Compound  Space group  Case  Theory  Remark  net unpaired spin inside the atomic Voronoi polyhedron [electrons]
polar orthorhombic hafnia  Pca21, No. 29  pair made of La replacing Hf and F replacing O, charge -1, spin 1/2, on the O site with 3 Hf at a mean 2.10 Å, about C1 symmetry, nucleus: F with 2 Hf at 2.15 to 2.17 Å and 1 La at 2.47 Å, part of the defect, 2.15 Å from the atom with the most spin  PBEsol on HSE06 geometries  this charge is never the stable one; the electron may be partly the host's own  0.007